First-principles data

bixbyite indium oxide (space group Ia-3), complex formed by a Mg dopant on an In site and a Mo dopant on an In site (Mg_In–Mo_In), charge +1, spin 1/2, on the In site with 6 O at a mean 2.18 Å and the In site with 6 O at a mean 2.19 Å, about C1 symmetry, nucleus: Mo with 6 O at 1.81 to 2.20 Å, part of the defect and with the most spin; HSE06 hybrid DFT (remark: transition-metal guests' couplings missed their lab check; the orbital term is left out, and may be large); ⁹⁵Mo hyperfine A-tensor eigenvalue with the smallest absolute value: 42.1 MHz; intermediate-magnitude principal value of the ⁹⁵Mo hyperfine tensor: 67.7 MHz; ⁹⁵Mo HFC tensor principal component (largest in magnitude): 160 MHz; core contribution to the Fermi contact term of ⁹⁵Mo: 19.1 MHz
amorphous phase of InGaZnO4 (270 K/ps quench), metal atom (of those within 4 Å) whose 1s level changes most at an O vacancy (charge +2); HSE06 ΔSCF on r²SCAN geometries (remark: not checked against measurements; a learned potential made the glass; without the cell's charged background, about 0.2 eV higher per unit of positive charge; some sites aren't minima in HSE06; some sites include a lasting rearrangement of the glass); average In 3d binding energy shift for 14 sites occupied by In, with respect to the In average in the defect-free film: 0.45 eV; lowest In 3d chemical shift from the mean indium binding energy in the defect-free film (14 sites where the atom is indium): 0.02 eV; In 3d core-level binding energy shift relative to the In average in the defect-free film (maximum over 14 sites where the atom is In): 0.88 eV; mean In 3d core-level binding-energy shift over the 8 sites bonded to 5 O (relative to the In mean in the defect-free film): 0.33 eV
a Si dangling bond (backed by three O) near the interface of SiO2 on Si(111) (model 2), 1.2 Å into the amorphous SiO2 from interface 1, total charge 0, reaction: Si• + H2 → Si-H + H; HSE06 + transition-state theory with a kT/h prefactor (remark: one path at one site in one model; this method missed its lab check); log10 of the ZPE-corrected forward rate constant in s⁻¹ at 125 °C: 8.9; log10 of the ZPE-corrected forward rate constant in s⁻¹ at 400 °C: 10.8
alpha-alumina, As dopant on an Al site (As_Al), net spin 1 μB at charge -3 and 0 μB at charge -4, in a metastable form at charge -3; DD-r²SCAN (remark: one charge is never the lowest (negative U); an unsure charge correction; such values missed their lab check); lattice relaxation energy in charge state -3, starting from the relaxed structure of charge state -4: 1.63 eV; Huang–Rhys factor in charge state -3, starting from the geometry of charge state -4: 52; accepting-mode phonon energy ħΩ for charge state -3, along the -3/-4 configuration coordinate: 26 meV; lattice relaxation energy in charge state -4, starting from the relaxed structure of charge state -3: 2.05 eV; Huang–Rhys factor in charge state -4, starting from the geometry of charge state -3: 48; accepting-mode phonon energy ħΩ for charge state -4, along the -3/-4 configuration coordinate: 37 meV
gaseous BH2(NEtMe), name: (ethylmethylamino)borane; binary-encounter-Bethe (BEB) theory on G0W0 levels//ωB97X-D3(BJ) (remark: not checked against measurements); 70 eV total electron ionisation (EI) cross-section: 13.7 Å²; 100 eV total electron ionisation (EI) cross-section: 13.3 Å²; 200 eV total electron ionisation (EI) cross-section: 10.5 Å²; 500 eV total electron ionisation (EI) cross-section: 6.11 Å²; 1000 eV total electron ionisation (EI) cross-section: 3.69 Å²
Y2O3(111) (bixbyite, Ia-3, fluorinated surface, 3.1 F/nm²), reaction Y(HCOO)2* + F* → Y vacancy + YF(HCOO)2(g) at a top Y atom (originally bonded to 3 O and 3 F), 1.94 nm² cell; rev-vdW-DF2//r²SCAN+rVV10 (remark: not checked against measurements; a state may be metastable); desorption energy of the etching product: 6.95 eV
hydrolysis of the Si–N bond in the SiCN cluster model SiF3-N(CH3)2 by H2O in aqueous solution, 3 further explicit waters, in pure water, associative path; PBE0-D3(BJ)/SMD//B3LYP-D4 (remark: this method missed its lab check; ωB97M-V's Si-N barriers are far below those from measured etch rates); largest free energy barrier at 25 °C measured from the reactants or any preceding minimum: 45.9 kJ/mol; log10 of the Eyring rate constant per bond (s⁻¹) in pure water at 25 °C: 4.8
single-layer GaSe-structured AlS atop a polar single layer of α-In2Se3-structured Ga2S3, 1×1 on 1×1 cells, the polar layer strained to fit, as the polar layer's dipole switches from away from GaSe-type AlS to toward it; optB86b-vdW (remark: not checked against measurements); ΔE/A: 0.50 meV Å⁻²; change in the electrostatic potential jump across the slab (upper minus lower vacuum): 2.859 V; change in the conduction band offset (GaSe-type AlS's edge minus the polar layer's): -1.482 eV; change in the mean electrostatic potential at GaSe-type AlS's atoms relative to the polar layer's: 1.403 V